## gas-phase dissociative ionization e⁻ + Sn(CH2Ph)Cl3 → Sn(CH2Ph)Cl2 + Cl⁺ + 2 e⁻
PBE0-D3(BJ)//ωB97X-D3(BJ) results
remark: not checked against measurements
reaction threshold energy from thermochemistry at 0 K: 16.54 eV

## unsupported (011) nanosheet comprising 8 cationic layers of orthorhombic Pca21-ZrO2, P ∥ c, OH⁻(ads) on the P+ face and H⁺(ads) on the P− face, 1 of each per 38 Å² cell
HSE06 on r2SCAN+rVV10 geometries results
remark: not checked against measurements; sensitive to the arrangement of H
electron potential energy in vacuum outside the positive polar surface minus that outside the negative one: 1.32 eV

## InGaZnO4 in a low-density amorphous state at 4.75 g/cm³, O atom (bonded to 1 In and 2 Ga; 3.37 Å from the defect) at an O vacancy (charge 0; the missing O was bonded to 3 In and 1 Ga; nearest metals In at 1.6 Å, In at 2.2 Å, In at 2.5 Å, Ga at 2.6 Å and Zn at 3.4 Å)
r²SCAN results
remark: such values missed their lab check; a learned potential made the glass
¹⁷O C_Q: 3.90 MHz
ηQ: 0.62

## the reaction SiBrCH3* → SiCH3* + Br* on Si-terminated tetragonal WSi2(112)
rev-vdW-DF2 results
remark: this method missed its lab check
forward barrier Ea,fwd, referenced to the adsorbed reactant: 0.21 eV

## a-Al2O3 (7.2 OH/nm²), reaction WOCl4 → WOCl3* + Cl* (with one of the surface's O pulled off it and onto the W in the product's settled form), 1.11 nm² supercell
HSE06-D3(BJ)//r2SCAN+rVV10 results
remark: not checked against measurements; one patch of a glass that a learned potential made; other bonds change too; the slab has a lower form
ΔE_rxn (separated reactants → adsorbed products, surface annealed): -2.49 eV

## Ta(110) (clean surface), surface Ta atom (bonded to 10 Ta, and to C and O of the adsorbate; 0.1 Å above the adsorbate-free surface's top heavy atom; one of 4 alike) beside the adsorbed product of the step Ru(dmbd)(CO)3 → Ru(dmbd)(CO)2* + CO* (dmbd = 2,3-dimethylbutadiene), adsorption density 0.81 nm⁻²
r2SCAN on r2SCAN+rVV10 geometries results
remark: the product may have lower forms
Ta Bader charge (ground state): 0.28 e
Bader charge on Ta in the core-hole state, including the charge of the hole: -0.42 e
full span of initial-state Ta 4f7/2 XPS shifts within the set of like atoms (highest − lowest): 0.17 eV

## Si(111) with one Br bonded to every outermost Si atom, etch step (*Si)3SiBr + Br(g) → (*Si)2SiBr2 + *Si• (Br• breaking the Si-Si back bond), 1.15 nm² surface cell
rev-vdW-DF2//r2SCAN+rVV10 results
remark: r2SCAN+rVV10 missed its lab check on barriers; a higher saddle may lie on the way; a lower path may exist; its electronic state is in doubt; semilocal DFT tends to lower or remove radicals' barriers; the saddle covers only part of the step; without the halogen atom's spin-orbit coupling
transition state energy with respect to the separated reactants: 1.67 eV

## conversion of one RuO4(g) with 4 CH3CH2OH(g) to Ru(s), releasing 4 CH3CHO(g) and 4 H2O(g)
CCSD(T) with measured sublimation enthalpies results
heat of reaction at 298 K (ΔH): -5.03 eV

## dissociative attachment process e + VF3 → F⁻ + VF2 in the gas phase
CCSD(T)//ωB97X-D3(BJ) results
remark: not checked against measurements
reaction threshold energy from thermochemistry at 0 K: 1.89 eV

## α-cristobalite SiO2(101) surface with 2.4 OSi(CH3)3 and 2.4 OH groups per nm², surface Si atom (bonded to O and 2 C, and to O of the adsorbate; 1.3 Å below the adsorbate-free surface's top heavy atom) beside reacted acetone (turned into C4H9O (with CH3 from the slab, on Si)), adsorption density 0.61 nm⁻²
r2SCAN ΔSCF on r2SCAN+rVV10 geometries results
remark: its lab check passed, but had no case like this; one of several forms of this termination; other products may be lower
Si 2p3/2 core-electron binding energy (CEBE) from the adsorbate-free substrate's vacuum level on a scale anchored to one measured line: 106.07 eV
Si 2p3/2 core-level shift with respect to the substrate line: -1.77 eV
Si 2p3/2 initial-state shift vs. the substrate line: -1.55 eV
final-state relaxation term in BE(Si 2p3/2) − BE(substrate Si 2p3/2): -0.22 eV

## NH3 adsorbed on AlN(10-10), with one OH on each top Al and one H on each top N, coverage 1.08 per nm², intact
rev-vdW-DF2//r2SCAN+rVV10 results
remark: not checked against measurements; the surface is metastable, as it has a lower form
electronic adsorption energy ΔE_ads, exothermic negative: -0.46 eV

## AsGa, point defect V_As, M_tot = 1 μ_B at q = 0, M_tot = 0 μ_B at q = -1
HSE06 results
remark: one charge is never the lowest (negative U)
acceptor ionization energy (0/−1): 0.65 eV
transition level ε(0/−1) measured down from the CBM: 0.70 eV